At the PBEsol ΔSCF on r2SCAN+rVV10 geometries level, a surface Ta atom (bonded to H and 5 N; 0.5 Å below the adsorbate-free surface's top heavy atom) beside reacted AsH3 (split into AsH2 (on Ta) and H (on Ta)) on bare cubic TaN(100), distorted (coverage 0.65 per nm²) (remark: its lab check passed, but had no case like this; the thin slab distorts; the surface is metastable, as it has a lower form; the slab is probably too thin, so it may be 0.4 eV off; other products may be lower) shows a core-level Ta 4f7/2 binding-energy shift (relative to the substrate's own line) of -0.29 eV.